Computed values

Pb4CdSnTe6 (P-3m1) by PBE -> elastic constant C13 30.36 GPa, elastic constant C33 59.04 GPa, elastic constant C44 17.11 GPa
ordered NiSe$_{0.5}$S$_{0.5}$ (P$\bar{6}$m2, #187) by r2SCAN -> elastic constant C13 101.0 GPa, elastic constant C33 188.6 GPa, elastic constant C44 2.96 GPa, Poisson's ratio (Hill average) 0.456